r2SCAN+rVV10 predicts that B2H6 on the fluorinated rutile TiO2(110) surface carrying 5.2 terminal and 5.2 bridging F atoms per nm² (molecularly adsorbed at 0.87 per nm²) (remark: the surface is metastable, as it has a lower form; at best metastable, as a reacted form is lower in r2SCAN+rVV10) has a min. nonbonded d(H···F), H in adsorbate, F in surface of 2.47 Å and a largest change in B-H bond length on adsorption of 0.005 Å.